* Cd5Hg3O8 [No. 1]: r2SCAN+D3(BJ) mean distance from Cd to its 2 nearest neighbours 2.266 Å